compound  system  method  remark  trap energy ET − Ev in ZnO band-edge reference, vertical transition +1 → 0 [eV]  ionic relaxation energy in charge state 0 after a vertical transition from charge state +1 [eV]  trap energy ET − Ev in ZnO band-edge reference, vertical transition 0 → +1 [eV]  ionic relaxation energy in charge state +1 after a vertical transition from charge state 0 [eV]  ΔQ (+1/0) [amu^½ Å]
near-interface oxygen vacancy in the a-Al2O3/ZnO(11-20) stack  ZnO side of interface 1, depth 2.3 Å, 4 Zn first neighbours  hybrid DFT (HSE06)  one site in one model; a metastable level; this method missed its lab check; includes rebonding  3.03  1.06  0.24  1.72  10.8